Simulation summary

Calculations on a neutral K vacancy (next to 4 F and 2 H) in K3H2F (space group I4/mmm) (30-atom cell, from the pure elements) with GGA-PBEsol yield a defect formation energy of 3.1 eV.

With SevenNet-l3i5 (machine-learned potential), we obtain for rhombohedral BaSrTlInI6 (space group R3, No. 146) a volume of 51 Å³/atom.